{"compound": "splitting of Al(CH3)3* into Al(CH3)2* and CH3* on the aluminum-terminated (100) face of RuAl already carrying 14.9 adsorbed fluorine atoms per square nanometer", "system": "1.07 nm² cell", "method": "harmonic transition-state theory on r²SCAN+rVV10//rev-vdW-DF2", "remark": "the same calculation in rev-vdW-DF2 missed its lab check on clean surfaces' barriers; the surface itself rearranges", "log10 k_fwd (s⁻¹) at 200 °C": 5.6, "log10 k_fwd (s⁻¹) at 300 °C": 6.6, "log10 k_fwd (s⁻¹) at 400 °C": 7.3, "log10 of the reverse rate constant in s⁻¹ at 300 °C, per site at unit coverages": 2.2}
{"compound": "H-covered Ag(111) at a coverage of 20.8 H atoms/nm², starting from the clean surface", "system": "removal of one surface atom as AgH(g), 0.86 nm² cell", "method": "r²SCAN+rVV10", "remark": "not checked against measurements; a rebuilt layer, which a real surface needn't reach; an upper bound", "lowest removal energy found among the sites, with any ligands supplied by the surface [eV]": 3.04}
{"compound": "H-terminated AlN(0001) apart from the reaction site", "system": "reaction H2(g) + C2H5* → H* + C2H6(g) (exchange with a surface group; the molecule's H atom bonds to the surface group's C atom, and the rest of the molecule stays on the surface) at a surface Al atom, H on three top atoms in four, a neighbouring Al bears H, 1.00 nm² cell", "method": "r²SCAN+rVV10", "d(H–C) at the TS (bond formed) [angstrom]": 1.71, "TS bond length of the H–H bond that is cleaved [angstrom]": 0.90, "lower-bound estimate of the transition structure's imaginary frequency [cm⁻¹]": 556}
{"compound": "bare β-Si3N4(0001)", "system": "F atom (bonded to Si of the surface; one of 2 alike) of reacted CHF3 (split into CHF (on N) and 2 × F (on Si)), coverage 0.67 per nm²", "method": "HSE06 ΔSCF on r²SCAN+rVV10 geometries", "remark": "not checked against measurements; the surface is metastable, as it has a lower form; other products may be lower", "ΔBE(F 1s) vs. F bonded to C in CHF3(g) [eV]": -3.30}
{"compound": "CoSi2 (cobalt disilicide)", "space_group": "Fm-3m, #225", "system": "Ca diffusion via vacancies, on Si's site, paired with a vacancy of Si", "method": "DFT-r2SCAN", "Bader charge on Ca in the most stable configuration [e]": 1.38, "magnetic moment of Ca in the lowest-energy state [μ_B]": 0, "ground-state relaxation volume [Å³]": 0.8, "shortest Ca-Si distance in the lowest-energy state [angstrom]": 3.04, "shortest Ca-Co distance in the lowest-energy state [angstrom]": 3.14}
{"compound": "amorphous multicomponent oxide with In, Ga and Zn cations in a mole ratio of 2:1:1", "system": "O atom (neighbours In at 2.05 Å (which has 5 O), In at 2.09 Å (6 O), In at 2.19 Å (6 O); 2.94 Å from the defect) at an O vacancy (charge 0; the missing O was bonded to 1 In, 2 Ga and 1 Zn; nearest metals Ga at 1.6 Å, Ga at 1.6 Å, In at 2.2 Å, Zn at 2.4 Å and In at 3.7 Å)", "method": "HSE06 ΔSCF on r²SCAN geometries", "remark": "not checked against measurements; a learned potential made the glass", "O 1s binding energy relative to the average for oxygen in the defect-free film [eV]": -0.12}
{"compound": "bare Mo(110)", "system": "band of the Ti-Cl stretch of Cl bonded to Mo and Ti (one mode per cell) at the reacting site before the step TiCl3* → TiCl2* + Cl* (earlier: TiCl4 dissociates at its bond to Cl), 1.1 nm² cell", "method": "r²SCAN+rVV10", "remark": "such values missed their lab check in r2SCAN+rVV10", "harm. freq. [cm⁻¹]": 361}
{"compound": "tetragonal SrTiO3(001), SrO-ended, hydroxylated and restructured, bearing OH bridged between two Sr as well as lattice OH, with 3.3 OH nm⁻² replaced by Cl", "system": "1.21 nm² cell", "method": "r²SCAN+rVV10", "broken back-bond count per simulation cell": 0}
{"compound": "NH3-assisted hydrolysis of the Si–Si bond in the silicon cluster model SiH2(OH)-SiH3 in aqueous solution", "system": "3 further explicit waters, etchant at 1 mol/L, associative path", "method": "PBE0-D3(BJ)/SMD//B3LYP-D4", "remark": "this method missed its lab check", "complexation free energy at 25 °C (reactant complex minus separated reactants) [kJ mol⁻¹]": 10.5, "Gibbs free energy of the first transition state (Si-O bond formation and H transfer) relative to the separated reactants at 25 °C [kJ mol⁻¹]": 44.4, "G(first intermediate, adduct) − G(separated reactants) at 25 °C [kJ mol⁻¹]": 40.6, "Gibbs free energy of TS2 (Si–Si bond cleavage) relative to the separated reactants at 25 °C [kJ mol⁻¹]": 52.7, "Gibbs energy of the 2nd intermediate with respect to the infinitely separated reactants at 25 °C (bond ruptured, new group attached to the centre) [kJ mol⁻¹]": 27.9, "G(TS3, H transfer) − G(isolated reactants) at 25 °C [kJ mol⁻¹]": 27.4}
{"compound": "CoAl (cobalt monoaluminide)", "space_group": "Pm-3m, #221", "system": "in shear on (110) along [001], other stresses relaxed", "method": "DFT-r2SCAN", "remark": "run without spin, though a magnetic state lies lower at the highest stress", "stored elastic energy under 21% shear deformation [meV per atom]": 214.0, "stored elastic energy under 24.5% shear deformation [meV per atom]": 275.3, "stored elastic energy under 28% shear deformation [meV per atom]": 338.8, "stored elastic energy under 31.5% shear deformation [meV per atom]": 402.3, "stored elastic energy under 35% shear deformation [meV per atom]": 464.9}
{"compound": "CH3CH(ads) → CH2CH(ads) + H(ads) on HfN(100) with mixed Hf/N termination", "method": "r²SCAN+rVV10//rev-vdW-DF2", "remark": "not checked against measurements", "reaction energy with each species adsorbed separately [eV]": -0.28}
{"compound": "Al(CH2CHCH2)(C2H5)2* → Al(C2H5)2* + CH2CHCH2* on Al-terminated NiAl(100)", "method": "harmonic transition-state theory on optB88-vdW//rev-vdW-DF2", "remark": "the same calculation in rev-vdW-DF2 missed its lab check on barriers", "log10 k_fwd (s⁻¹) at 200 °C": 11.2, "log10 k_fwd (s⁻¹) at 300 °C": 11.5, "log10 k_fwd (s⁻¹) at 400 °C": 11.7, "log10 of the reverse rate constant in s⁻¹ at 300 °C, per site at unit coverages": 5.5, "log10 of the reactive sticking coefficient at 300 °C": 0.0}
{"compound": "reaction RhCp(CO)2* → Rh(cyclo[CCHCHCHCH])(CO)2* + H* on Rh(211) precovered with 7.9 O per nm²", "system": "1.78 nm² cell", "method": "RPBE//rev-vdW-DF2", "remark": "the layer rearranges into a higher form than its reference, and a lower one may exist; an adsorbate's ring lies on the surface, and has nearly left its metal; the reactant is unbound in this method, so this means little", "E_a from the adsorbed reactant [eV]": 1.01}
{"compound": "a-HfO2 (6.7 OH/nm²)", "system": "N atom (bonded to H and 2 C, and to Hf of the surface) of intact adsorbed HNEt2, coverage 0.84 per nm²", "method": "HSE06 ΔSCF on r²SCAN+rVV10 geometries", "remark": "not checked against measurements; one small patch, and a learned potential made the glass", "core-level N 1s binding-energy shift (relative to N bonded to H and 2 C in gaseous HNEt2) [eV]": -0.07}
{"compound": "OH⁻-induced rupture of the Si–Si bond in the model SiGe cluster Si(OH)3-Si(SiH3)2GeH3 in water", "system": "3 further explicit waters, etchant at 1 mol/L, associative path", "method": "ωB97M-V/SMD//B3LYP-D4", "remark": "this method missed its lab check; in ωB97M-V/SMD it lies below a neighboring minimum, so is no barrier from that side", "Gibbs free energy of TS2 (Si–Si bond cleavage) relative to the separated reactants at 25 °C [kJ mol⁻¹]": -0.9}
{"compound": "one H2 molecule on free-standing graphene with a trivacancy", "method": "HSE06-D3(BJ) on r²SCAN+rVV10 geometries", "remark": "r2SCAN+rVV10 missed its lab check on the few such cases measured; bonds of the sheet break open; one such state, which may not be the lowest", "reaction energy for dissociative chemisorption from the gas phase [eV]": -3.61}
{"compound": "Ar/1H-WSe2 (one Ar atom, free-standing monolayer, one top-side V_Se)", "method": "HSE06-D3(BJ) on r²SCAN+rVV10 geometries", "remark": "r2SCAN+rVV10 missed its lab check on the few such cases measured; new bonds form within the sheet; an electronic state is unsure", "relative energy ΔE at the minimum within the pore (free-gas reference) [eV]": 2.28}
{"compound": "platinum dialuminide", "space_group": "Fm-3m, cubic", "system": "chlorine substitutional on platinum", "method": "DFT-PBEsol", "remark": "not checked against measurements", "ΔE_f relative to the most stable Cl site (Pt-rich limit set by E_f = 0 for a native defect) [eV]": 0.05}
{"compound": "ZrO2, tetragonal, S.G. P42/nmc, cation sites 3.12% Sr and 3.12% Mo", "system": "stress-free, one quasi-random Zr30SrMoO64 cell", "method": "r²SCAN+rVV10", "average bond distance of Mo to its bonded neighbors [angstrom]": 1.794}
{"compound": "thermally activated ALD of Ir on the (211) face of iridium by dosing Ir(EtCp)(1,5-COD) and then NH3", "system": "doses: 10 Pa for 2 s then 100 Pa for 10 s, with 5 s purges, cod: 1,5-cyclooctadiene", "method": "a mean-field microkinetic model on r²SCAN+rVV10//rev-vdW-DF2 (worse than guessing on published processes)", "remark": "this model missed its lab check; every site acts as a step edge in the model; the precursor already loosens a ligand as it lands; the model has no sink for the precursor's carbon, so any that stays limits growth; no sign that the precursor is stable", "upper temperature limit of the ALD window (scanned from 50 to 400 °C) [°C]": 400}
{"compound": "short-circuited V(111)/ZrO2(111)/V(111) capacitor with the film in the ferroelectric Pca2_1 phase", "system": "6 cation planes thick, bcc V strained to fit the film, abrupt single-domain model, polarization counted from cubic fluorite", "method": "PBEsol on r²SCAN+rVV10 geometries", "remark": "the same calculation in HSE06 missed its lab check; an electrode reconstructed", "n-type Schottky barrier with polarisation pointing away from the interface [eV]": 0.71, "electron injection barrier at the electrode to which the polarization points [eV]": 0.84, "hole barrier height for polarization directed away from the interface [eV]": 3.09, "φ_Bp at the interface where P points from the film into the electrode [eV]": 2.96}
{"compound": "MoN (molybdenum mononitride)", "space_group": "Pnma, #62", "system": "In diffusion via vacancies, on Mo's site, paired with a vacancy of Mo, axes b < c < a", "method": "DFT-r2SCAN", "remark": "a structure wasn't relaxed in its final electronic state", "Bader charge on In in the most stable configuration [e]": 1.64, "magnetic moment of In in the lowest-energy state [μ_B]": 0, "ground-state relaxation volume [Å³]": 0.3, "shortest In-N distance in the lowest-energy state [angstrom]": 2.15}
{"compound": "the reaction TaI5* → TaI4* + I* on Si-terminated TaSi2(10-12) precovered with 11.8 Si per nm²", "system": "1.53 nm² cell", "method": "optB88-vdW//rev-vdW-DF2", "remark": "the same calculation in rev-vdW-DF2 missed its lab check on clean surfaces' barriers; the saddle has no imaginary mode on a rigid slab; the clean surface was searched harder than the layer; the clean surface's value is doubtful", "coverage-induced shift of the transition-state energy from its clean-surface value, both relative to the gas phase [eV]": 0.45}
{"compound": "wurtzite GaN", "space_group": "P63mc", "system": "B on Ga's site next to interstitial Be, charge 0, atom: N with 1 B at 1.44 Å, 1 Be at 1.64 Å and 2 Ga at 1.97 Å, 1.4 Å from the defect", "method": "HSE06 ΔSCF on r²SCAN geometries", "remark": "such values missed their lab check", "E_B(N 1s) − E_B(N 1s, perfect crystal) [eV]": -0.08}
{"compound": "silicon dangling bond back-bonded to three oxygen atoms near the interface of SiO2 with Si(110)", "system": "4.3 Å into the amorphous SiO2 from interface 2, total charge 0, reaction: Si-H + H2O → Si-OH + H2", "method": "HISS + transition-state theory with a kT/h prefactor", "remark": "one path at one site in one model; may include a change elsewhere in the stack; not checked against measurements", "common logarithm of the zero-point-corrected back-reaction rate in s⁻¹ at 125 °C": -16.6, "common logarithm of the zero-point-corrected back-reaction rate in s⁻¹ at 400 °C": -4.3}
{"compound": "equilibrium [Ru(C6H4O2)2(H2O)2]⁻ + C6H4O2²⁻ ⇌ [Ru(C6H4O2)3]³⁻ + 2 H2O in aqueous solution", "system": "ligand, in any protonation state: catecholate", "method": "PBE0-D3(BJ)/SMD//B3LYP-D4 with no outer waters", "remark": "the same calculation in ωB97M-V/SMD missed its lab check; the method's mean absolute error on like measurements is 10.0 log units", "binding constant expressed as log10 K at 25 °C": 19.3}
{"compound": "H/Si(111) (H-capped everywhere but the reacting site)", "system": "band of the symmetric Si-Cl stretch of Cl bonded to Si (mixed with the Si-Si stretch of SiH bonded to two Cl and Si; one mode per cell) at the reacting site after the step SiHCl3(g) → SiHCl2* + Cl* (at two neighbouring top atoms (bare Si and bare Si)), 1.2 nm² cell", "method": "DFT-PBEsol", "remark": "the product may have lower forms", "bond length averaged over the stretching bonds [angstrom]": 2.058}
{"compound": "monolayer WSe2 under 1.5% of biaxial tension", "method": "HSE06+D3(BJ)//r²SCAN+rVV10", "remark": "a thin slab's edges, which may be those of its other face", "valence band maximum relative to the vacuum level [eV]": -5.54, "conduction band minimum relative to the vacuum level [eV]": -3.71}
{"compound": "N2H4 adsorbed on fluorinated β-Ga2O3(010) with 2.9 terminal and 8.7 bridging F per nm²", "system": "coverage 0.73 per nm², intact", "method": "r²SCAN+rVV10", "remark": "the surface is metastable, as it has a lower form; a bond of the surface opens", "total Bader charge summed over the adsorbate atoms, net of nuclear charge [e]": 0.26, "change in vacuum level on adsorption [eV]": -0.45}
{"compound": "cleavage of Si3H8* into SiH3SiH2SiH2* and H* on CsCl-structured RuSi(110) with Ru/Si termination and 7.2 preadsorbed Cl per nm²", "system": "0.97 nm² cell", "method": "RPBE//rev-vdW-DF2", "remark": "the barrier may be too high, as the path starts above the reactants' lowest state; the saddle has no imaginary mode on a rigid slab; the surface itself rearranges; the layer rearranges into a higher form than its reference, and a lower one may exist; the clean surface was searched harder than the layer; the saddle is mainly another motion than the bond's breaking; the top lies below the separated reactants or products", "coverage-induced shift of the transition-state energy from its clean-surface value, both relative to the gas phase [eV]": 2.47}
{"compound": "gaseous Zr(SiH3)(NMe2)3", "system": "name: tris(dimethylamido)(silyl)zirconium", "method": "ωB97M-V//ωB97X-D3(BJ)", "ΔE_relax (cation, neutral geometry → cation geometry) [eV]": -0.80}
{"compound": "an extra K atom in amorphous Ni55W45", "system": "relaxed from the largest voids, mean over sites", "method": "PBEsol on r²SCAN geometries", "remark": "not checked against measurements; a learned potential made the glass; other atoms move most in some hops", "E_sol at the TS of the minimum-barrier hop (vs. bulk K) [eV]": 7.48}